{"formula": "CO on S's site in free-standing monolayer 1T-SnS2", "xc": "rev-vdW-DF2", "remark": "the same atoms are lower as another defect; such values missed their lab check", "ε(+1/+2) − Ev [eV]": -0.36, "Ec − ε(+1/+2) [eV]": 1.84, "CTL (+2/+1) w.r.t. vacuum [eV]": -7.30}
{"formula": "BN", "sg": "F-43m", "case": "Si on B's site next to interstitial H, charge 0, C3v symmetry, local vibrational mode: the highest of 2, mainly a stretch of Si-H", "xc": "DFT-r2SCAN", "H→D isotope shift of the defect's harmonic vibrational frequency [cm^-1]": -762.7, "harmonic isotopic frequency ratio ω_H/ωD (D substituted for the H atom of the defect)": 1.394}
{"formula": "lone Zr ad-atom on Rh(100)", "xc": "DFT-PBEsol", "remark": "the same calculation in r2SCAN+rVV10 missed its lab check on barriers", "hopping barrier along the easiest diffusion direction [eV]": 0.809}
{"formula": "lattice diffusion of Co in fcc Ir", "xc": "RPBE", "remark": "the same calculation in r2SCAN missed its lab check", "diffusion activation energy Q, including any defect formation [eV]": 3.81}
{"formula": "P42/nmc ZrO2 containing 3.12 cation% Mg, compensating O vacancies on 1.56% and further uncompensated O vacancies on 3.12% of the O sites", "case": "fully relaxed, single Zr31MgO61 SQS", "xc": "DFT-r2SCAN", "remark": "the same calculation in r2SCAN+rVV10 missed its lab check", "energy above the polar orthorhombic phase (Pca2_1) [meV per formula unit]": 14.3}
{"formula": "a-InGaZnO (In:Ga:Zn = 1:2:1)", "case": "O atom (bonded to 1 In and 2 Ga; 3.87 Å from the defect) at interstitial H (charge -1; as a hydroxyl; nearest metals Ga at 2.2 Å, Zn at 2.4 Å, Zn at 2.5 Å, Ga at 2.5 Å and Zn at 2.6 Å)", "xc": "HSE06 on r2SCAN geometries", "remark": "such values missed their lab check; a learned potential made the glass; metals trap two of the electrons, and in HSE06 such forms are almost never as stable as charge +1; includes a lasting rearrangement of the glass", "¹⁷O QCC (C_Q) [MHz]": 5.42}
{"formula": "H_i near the SiO2/4H-SiC(0001) and (000-1) interfaces (structure model 3)", "case": "d = 1.2 Å into a-SiO2, interface 1 (4H-SiC Si face, (0001)), 1C bonded at charge +1, 1Si bonded at charge -1", "xc": "DFT-HSE06", "remark": "one site in one model", "total spin moment in charge state 0 [Bohr magnetons]": 1, "d(H–C), shortest bond of the H atom, q = 0 [Å]": 1.091, "Q(H) from IAO analysis, charge state 0 [e]": 0.19, "highest Hirshfeld atomic spin density, on Si, q = 0 [Bohr magnetons]": 0.55}
{"formula": "S substituting for one Si atom in the outermost layer of the Mo/Si-terminated tetragonal MoSi2(110) surface", "case": "S displaced from the lattice site after relaxation", "xc": "r2SCAN+rVV10 on rescaled rev-vdW-DF2 geometries", "remark": "the same calculation in rev-vdW-DF2 missed its lab check on pure metals", "E_sub (S from H2S(g) − H2(g), Si to Si(s)) [eV]": -0.97, "segregation energy relative to the equivalent site 4.5 Å below the surface (negative if this site is favored) [eV]": -2.32}
{"formula": "amorphous gallium zinc oxide with an atomic Ga:Zn ratio of 1:2", "case": "O atom (bonded to 4 Zn; 3.95 Å from the defect) at an O vacancy (charge 0; the missing O was bonded to 1 Ga and 3 Zn; nearest metals Ga at 1.4 Å, Zn at 2.0 Å, Zn at 2.4 Å, Zn at 2.5 Å and Ga at 3.4 Å)", "xc": "DFT-r2SCAN", "remark": "such values missed their lab check; a learned potential made the glass; includes a lasting rearrangement of the glass", "¹⁷O QCC (C_Q) [MHz]": -2.07, "quadrupole asymmetry parameter η": 0.20}
{"formula": "Pca2₁ HfO2 with 12.5% Ce on the cation sites", "case": "ε = -2% (biaxial), (001) film, Hf28Ce4O64 SQS supercell, uniform P reversal, spacer and polar layers trading places", "xc": "HSE06 on r2SCAN+rVV10 geometries", "remark": "not checked against measurements", "activation barrier for ferroelectric switching [meV per formula unit]": 53.8}
{"formula": "the reaction Ti(HCl)CpNCl* → TiCpNCl* + HCl* on N/Ti-terminated TiN(100)", "xc": "harmonic transition-state theory on RPBE//rev-vdW-DF2", "remark": "no saddle was found on the path; a reactant or product has no intact minimum", "decadic logarithm of the forward rate coefficient in s⁻¹ at 200 °C": 11.8, "decadic logarithm of the forward rate coefficient in s⁻¹ at 300 °C": 12.2, "decadic logarithm of the forward rate coefficient in s⁻¹ at 400 °C": 12.5}
{"formula": "monoclinic HfO2", "sg": "P21/c, monoclinic", "case": "Fe interstitial (Fe_{i}), most stable configuration of each charge state", "xc": "DFT-HSE06", "remark": "the supercell may bias an open shell's anisotropy; not checked against measurements", "dΔE_f/dε for (001) in-plane biaxial strain (positive in tension), q = +2, εF = 0 at the VBM [meV/%]": -115, "∂E_form/∂ε for [100] uniaxial loading with free lateral relaxation, tensile strain positive, charge +2, Fermi energy at the VBM [meV/%]": 9}
{"formula": "wurtzite GaN", "sg": "P63mc", "case": "Be on Ga's site next to interstitial H, charge 0, atom: N with 1 H at 1.01 Å and 3 Ga at 1.94 Å, 1.0 Å from the defect", "xc": "r2SCAN ΔSCF", "remark": "such values missed their lab check", "N 1s binding energy shift with respect to the pristine bulk [eV]": 0.82, "N 1s initial-state CLS vs. defect-free bulk [eV]": 0.37, "final-state relaxation contribution to the N 1s BE shift from the perfect-lattice value [eV]": 0.45}
{"formula": "HfSiO4", "sg": "I41/amd", "case": "Al on Si's site next to F on O's site, charge -1, spin 1/2, about Cs symmetry, nucleus: Hf with 7 O at 2.14 to 2.32 Å and 1 F at 2.23 Å, with the most spin", "xc": "DD-PBE0 on HSE06 geometries", "remark": "this charge is never the stable one", "spin density integrated over the atom's Voronoi cell [electrons]": 0.678}
{"formula": "dimerized Si0.5Ge0.5(100)-(2×1) with all dimer atoms singly capped by hydrogen", "case": "etch step Cl2(g) → Cl (on a further Ge) + Cl (on a further Si), with the surface's Ge-Si parted (the first reaction of Cl2 near the Si-Ge dimer bond of (*GeH)(*Si)2SiH), at a site with one Si that starts bonded to H at 1.49, Si at 2.35, Si at 2.36 and Ge at 2.46 Å, 1.22 nm² cell", "xc": "HSE06-D3(BJ)//r2SCAN+rVV10", "remark": "r2SCAN+rVV10 missed its lab check on barriers; a lower path may exist; another bond may react more easily; one random arrangement of the alloy", "activation energy from the adsorbed state [eV]": 0.52, "saddle-point energy relative to the separated-reactant asymptote [eV]": 0.27, "reverse activation energy [eV]": 3.44, "effective barrier (largest energy rise from an earlier to a later state along the pathway) [eV]": 0.52}
{"formula": "AlN with 6.25% cation-site Zr doping compensated by 2.08% cation-site vacancies in the layered-hexagonal (h-BN-type) phase, layers held planar", "case": "+2% biaxial strain relative to the wurtzite phase's (0001) plane, one Al44Zr3N48 SQS cell", "xc": "DFT-PBEsol", "remark": "not checked against measurements", "cell length a [Å]": 3.221, "c-axis lattice constant [Å]": 4.333}